[r2SCAN+rVV10] AuBiRb2Cl6 (#1): formation energy = -1.48 eV atom⁻¹
[r2SCAN meta-GGA] ZnAuPt2Sc4 (#166): density of states at the Fermi level = 0.57 per eV per atom
[r2SCAN meta-GGA] YCoC (P4/mmm): formation energy = -0.30 eV atom⁻¹
[r2SCAN+rVV10] Sn5La12S28 (#1): mean Bader atomic volume of lanthanum = 20.8 Å3, mean Bader atomic volume of tin = 16.1 Å3, mean Bader atomic volume of sulfur = 27.9 Å3